Q: What does r2SCAN meta-GGA give for Lu2CoAl8 in P4/mmm, tetragonal (P = 12 GPa)?
A: The computed VBM–CBM gap is 0.00 eV.

Task: estimate the HSEsol result for InAuSb2 in R3m, rhombohedral.
Answer: computed VBM–CBM gap 0.00 eV